Simulation summary

optB88-vdW//r2SCAN+rVV10 run on amorphous SiO2 film surface with an areal OH density of 4.1/nm², HfCl4 adsorbed on a full inhibitor layer of 1,2,4-triazole (bound by triazole + OH* → C2H2N3* + H2O; 3.4 per nm²), 1.45 nm² cell (remark: not checked against measurements; one patch of a glass that a learned potential made; the slab has a lower form) finished: molecular ΔE_ads (negative for binding) = -1.55 eV